First-principles data

- TiN(100) surface with one top-plane N atom replaced by Hf, optimized geometry has Hf off its nominal site: rev-vdW-DF2 (remark: metastable, as the impurity lies lower away from the site) height of Hf relative to the top atomic plane of the clean surface 1.48 angstrom, displacement Δr of Hf from its nominal lattice site 1.48 angstrom, d_min(Hf–Ti) 2.76 angstrom, d_min(Hf–N) 3.36 angstrom, QTAIM charge of Hf -0.23 e, Δr_max (host atoms) 0.14 angstrom
- Hf substituting for one Zr atom at a depth of 4.6 Å in Si-terminated ZrSi2(021), setting with b > a > c: rev-vdW-DF2 height of Hf relative to the top atomic plane of the clean surface -4.63 angstrom, displacement Δr of Hf from its nominal lattice site 0.00 angstrom, d_min(Hf–Si) 2.70 angstrom, QTAIM charge of Hf 1.28 e, Δr_max (host atoms) 0.02 angstrom